Calculated properties

monoclinic Al2PSb (Cm, No. 8) / PBE0 / theoretical energy band gap: 2.26 eV
cubic In4AsP3 (P-43m, No. 215) / GFN1-xTB (tight binding) / G_H: 21.79 GPa / Hill-averaged Young's modulus: 58.71 GPa / mixing energy relative to InAs and InP in the F-43m structure: -19.45 meV atom⁻¹ / VRH Poisson's ratio: 0.347 / H_V (empirical estimate): 3.291 GPa / isotropic aggregate V_P: 4.385 km/s
chalcopyrite-type CuPN2, (110) slab, 4.6 Å thin film / LDA / CBM depth below vacuum: 4.39 eV
zincblende SiGe (F-43m, No. 216), (110) slab, d_slab = 7.9 Å, hydrogen termination / PW91 / valence band maximum below the vacuum level: 4.67 eV
Mg8TeS3Se4 (R-3m) / PBEsol / harmonic mean of the directional hole effective masses: 0.359 m0 / highest zone-center phonon frequency of the computed cell: 371.7 cm-1 / mixing energy relative to Mg2SSe and Mg2TeSe in the R-3m structure: 30.09 meV atom⁻¹ / G_H: 44.87 GPa / Hill-averaged Young's modulus: 109.8 GPa / C11: 125.8 GPa
RbSO2F (P21/m), (001) surface, 6.8 Å film / PBEsol / CBM depth below vacuum: 1.92 eV
rhombohedral AlInO3 (R3c, No. 161) / PBEsol / harmonic mean of the directional hole effective masses: 2.707 m0 / G_H: 101.8 GPa / Hill-averaged Young's modulus: 257.2 GPa / C11: 376.0 GPa / C12: 155.3 GPa
tetragonal Al5CuNbTi (P4/mmm, No. 123), Ta_Nb defect, sublattice concentration 1/4 / r²SCAN / energy of substitution: 0.35 eV
orthorhombic NiCoFe2B2 (Fmm2, No. 42), (110) slab, 7.0 Å thin film / LDA / mean nearest-neighbour (NN) spacing: 2.012 Å / film thickness measured between the outermost atomic centers: 6.244 Å / minimum distance between any two atoms: 1.915 Å
Lu2GeSiO7 (Cm) / PBE / effective mass of electrons: 0.44 m0
cubic La4As3N (Pm-3m, No. 221) / MACE-MPA-0 (machine-learned potential) / volume: 27.3 Å³ per atom
InAlN2 (P3m1) / PBE0@PBE / theoretical energy band gap: 2.71 eV; vs lab value: Al0.5In0.5N (alloy, wurtzite, P63mc): optical gap = 2.56 eV (film, sputtered on sapphire, degenerate n-type 10^20-10^21 cm-3, Burstein-Moss shifted)